CHCHCHC* + O* -> CCHCHC* + OH* on Rh (100) was studied in optB88-vdW//rev-vdW-DF2 (remark: the same calculation in rev-vdW-DF2 missed its lab check), where its activation barrier from the separately adsorbed reactants equals 0.87 eV.
the reaction of adsorbed HCOOH with adsorbed I to give adsorbed HCOO and adsorbed HI on Mo(321) pre-covered with 5.4 I atoms per nm² (simulation cell of 1.11 nm² in the surface plane) was studied in optB88-vdW//rev-vdW-DF2 (remark: the same calculation in rev-vdW-DF2 missed its lab check on clean surfaces' barriers; the layer rearranges into a higher form than its reference, and a lower one may exist; the path's real top is probably higher; only an estimate, as no saddle converged), where its activation barrier from the separately adsorbed reactants equals 0.61 eV and its reverse activation barrier from the separately adsorbed products equals 0.32 eV.
the reaction Hf(NH2)CpCl3* + H* → Hf(NH2)CpCl2* + HCl* on Hf/N-terminated HfN(100) was studied in optB88-vdW//rev-vdW-DF2 (remark: the same calculation in rev-vdW-DF2 missed its lab check; a reactant or product has no intact minimum), where its activation barrier from the separately adsorbed reactants equals 3.60 eV.
the reaction Ru(CH2CHCHCH2)(PhEt)* + O* → Ru(cyclo[C(CH2CH2)CHCHCHCHCH])(CH2CHCHCH2)* + OH* on Ru(10-15) precovered with 5.9 O per nm² (1.69 nm² cell, PhEt: ethylbenzene) was studied in r2SCAN+rVV10//rev-vdW-DF2 (remark: the same calculation in rev-vdW-DF2 missed its lab check on clean surfaces' barriers; the layer rearranges into a higher form than its reference, and a lower one may exist; the search may have missed a lower arrangement of the layer; further bonds break past the saddle), where its activation barrier from the separately adsorbed reactants equals 1.43 eV.
Within RPBE//rev-vdW-DF2, cyclo[C(CH2)CHCHCHCH]_ad + O_ad → cyclo[C(CH)CHCHCHCH]_ad + OH_ad on the (100) surface of Ir is found to have an activation barrier from the separately adsorbed reactants of 1.35 eV.